Computed values

compound  symmetry  case  functional  remark  result
ordered In$_{0.5}$Ga$_{0.5}$Se  P3m1  -  vdW-DF-cx  -  volume 27.8 Å³ per atom
BaPd$_{2}$Sb$_{2}$ (barium palladium antimonide)  P4/nmm  arsenic replacing antimony (4-fold site), 1 in every 12 substituted  r²SCAN+SOC  -  electronic density of states near the Fermi level (within about 0.4 eV) 0.501 states/eV per atom
rock-salt CrN  Fm-3m  (001) surface, 18.2 Å film  HSE03  not the ground state; doubtful: this k-mesh is coarse for a metal  vacuum work function 4.02 eV
Ba-Au-Ag-Zn compound Ba$_{2}$Au$_{4}$AgZn$_{3}$  C222  -  SG4  -  electronic density of states near the Fermi level (within about 0.4 eV) 0.411 states/eV per atom
Y-Ni-In-Ga compound Y$_{3}$NiIn$_{2}$Ga$_{3}$  P31m  -  HISS  -  electronic density of states near the Fermi level (within about 0.4 eV) 0.280 states/eV per atom
Ti-Ru compound Ti$_{3}$Ru$_{2}$  P4/mmm  (1 0 1) surface plane, 11.9 Å thick layer  DFT-PBEsol  -  vacuum work function 3.88 eV
ordered Zr$_{0.25}$Ti$_{0.75}$Si$_{0.875}$Ge$_{0.125}$  Cm  neutral silicon vacancy (site 3 of 5), 32-site supercell, all Δμ = 0 relative to the elemental phases  DFT-PBEsol  -  E$_{form}$ 2.96 eV
Nb-W-Mo compound NbW$_{4}$Mo$_{2}$  Fmm2  -  PET-OMAD-S (machine-learned potential)  -  bulk modulus B$_{0}$ 261 GPa
cubic double perovskite strontium aluminum niobate  -  chromium replacing aluminum, 1 in every 4 substituted  DFT (r2SCAN)  -  a-axis lattice constant 7.811 angstrom; avg. dopant–NN distance (6 neighbors) 1.950 angstrom; per-atom volume change ΔV/V$_{0}$ 0.905 %
AgGaSe$_{2}$O$_{8}$  C2/m  neutral gallium vacancy, 48 atoms/cell  RS-DDH  doubtful: the k-mesh, or the interpolation on it, may be too coarse  calculated HOMO-LUMO gap 0.859 eV
KCuH$_{2}$ (potassium copper hydride)  C2/m  (1 1 0) surface plane, 12.5 Å thick layer  DFT-PBEsol  -  separation of the film's two opposite outermost atomic planes 12.18 angstrom; smallest interatomic separation 1.535 angstrom
ordered Al$_{0.5}$Ga$_{0.5}$In$_{3}$N$_{3}$As  Cm  -  PET-OMat-S (machine-learned potential)  doubtful: it includes the strain energy of another functional's geometry  mixing enthalpy with respect to Pm AlIn$_{3}$N$_{3}$As and Pm GaIn$_{3}$N$_{3}$As -0.127 meV/atom